| formula | case | functional | average interatomic distance in the bonds that stretch [angstrom] |
|---|---|---|---|
| α-cristobalite SiO2(101) with 4.9 single silanols per nm² | band of the O-H stretch of OH bonded to Ru and Si (one mode per cell) at the reacting site before the step O-Ru(C5H5)* + H2O + H2O → O-Ru(OH)* + CpH + H2O (earlier: RuCp2 binds at O-H and loses Cp as CpH), 1.6 nm² cell | GGA-PBEsol | 0.973 |